Calculated properties

formula  symmetry  method  absorption cross section per particle volume (C_abs/V) for a small sphere immersed in water, 400 to 700 nm [μm²/μm³]  absorption cross section per particle volume (C_abs/V) for a small sphere immersed in water, 700 to 1350 nm [μm²/μm³]
Ca1 Cu3 Ga2  Cmcm, #63  r2SCAN  20  4.7
In3 La3 Pt1 Rh2  P-62m, #189  r2SCAN  16  6.5
Co6Ge2C  P4/mmm  r2SCAN  13  4.4
Au2 In1 Te1  P4/mmm, #123  r2SCAN  11  3.2